Calculated properties

compound; symmetry; method; result
Ba2La2Cu2ZnSiO10; Aea2; DFT-r2SCAN; heat of formation -2.55 eV/atom
Y3Pt5Al6; Immm; DFT-r2SCAN; V/N 18.4 Å³/atom
Cr2NiBe2; I4/mmm; DFT-r2SCAN; heat of formation -0.09 eV/atom
Na2TeBr6; P-31m; r²SCAN+rVV10; "crystallographic density Dx 3.97 g/cm^3; E_compound − E_competing phases 59 meV atom⁻¹; atomization energy per atom 2.48 eV/atom"
LiMn2P2; I4/mmm; DFT-PBEsol; "crystallographic density Dx 4.59 g/cm^3; N(EF) 0.57 per eV per atom"
Li2MgSiSe4; Pmn21; r²SCAN+rVV10; "crystallographic density Dx 3.41 g/cm^3; atomization energy per atom 3.71 eV/atom"
Cu3Ag2AuSi; R-3m; DFT-r2SCAN; V/N 14.7 Å³/atom
KLaTc2O6; Pmma; DFT-r2SCAN; V/N 12.4 Å³/atom